Calculated properties

clean CoSi$_{2}$(111) surface with Si–Co–Si trilayer termination, surface Co atom (bonded to 7 Si, and to Cl of the adsorbate; 0.4 Å below the adsorbate-free surface's top heavy atom) beside intact adsorbed WOCl4, coverage 0.91 per nm² by r²SCAN ΔSCF on r²SCAN+rVV10 geometries (remark: its lab check passed, but had no case like this; partly dissociated, with a bond stretched by over 18%; at best metastable, as a reacted form is lower) → cobalt 2p3/2 core-electron binding energy shift (ΔCEBE) from the same level in the substrate -0.27 eV, Co 2p3/2 BE shift from the substrate line (initial-state part only) -0.03 eV, final-state (screening) contribution to the Co 2p3/2 binding energy shift from the substrate line -0.24 eV
bare Co(0001), surface Co atom (bonded to 9 Co, and to Cl of the adsorbate; 0.1 Å above the adsorbate-free surface's top heavy atom; one of 4 alike) beside reacted WOCl4 (split into Cl3OW (on Co) and Cl (on Co)), coverage 1.19 per nm² by PBEsol ΔSCF on r²SCAN+rVV10 geometries (remark: its lab check passed, but had no case like this; other products may be lower; about the mean of a spin-split line) → cobalt 2p3/2 core-electron binding energy shift (ΔCEBE) from the same level in the substrate -0.20 eV